[DFT-r2SCAN] Cu at the Rh(111)/α-Al2O3(0001) coincidence interface with Al-terminated α-Al2O3, preferred site, area per solute 0.75 nm², surface cell ratio 3:1, relative rotation 30°, residual Al2O3 strain -2.2% / -2.2% (remark: an idealized interface, with no sites tried inside the Al2O3; the host has moments that may be an artifact): solute-to-nearest-O distance for the Cu solute = 2.49 Å, solute-to-nearest-Al distance for the Cu solute = 2.53 Å, solute-to-nearest-Rh distance for the Cu solute = 2.60 Å, Bader charge on the Cu solute atom = 0.18 e, Cu solute Voronoi volume = 13.5 Å3